Computed values

HSEsol gives NaLiGa2Te4 (I-4) a calculated energy band gap of 2.46 eV.
r2SCAN+rVV10 gives Mn2ScSbO6 double perovskite a V/N of 11.1 Å³ per atom.
DD-RSH-CAM with spin-orbit coupling gives ZnGeAsP (I212121) a calculated minimum direct energy gap less the fundamental gap with the dielectric-dependent range-separated hybrid DD-RSH-CAM of 0.04 eV.
r²SCAN predicts that HfZrNi2P2 (P-3m1) has a G of 104 GPa and a modulus of elasticity in tension of 264 GPa.